First-principles data

Compound & Case & Functional & Remark & Vertical transition energy for radiative electron capture, initial charge state 0 [eV] & Vertical excitation energy from the defect level to the CBM, initial charge state -1 [eV] \\
\hline
β-Ga$_{2}$O$_{3}$ & Ga-site Be complexed with an O vacancy, on the Ga site with 6 O neighbours at a mean 2.00 Å and the O site with 3 Ga neighbours at a mean 1.87 Å, net spin 1 μB at charge 0 and 0 μB at charge -1, in a metastable form at charge 0 & r²SCAN & one charge is never the lowest (negative U); such energies were too low in their lab check & 0.24 & 2.60 \\